Crystal, Space group, observed, Functional, Remark, Result
FeTaO4, P21/c, "FeTaO4 (P42/mnm): ordered moment 2.96 μB (for Fe, 77 K)", LDA+U, not the ground state, largest spin moment on one atom 4.146 μB
calcium titanium sulfide (CaTi2S4), "Fd-3m, no. 227", -, PBEsol, -, largest spin moment on one atom 0.623 μB; energy relative to the P2/m structure 209.2 meV/atom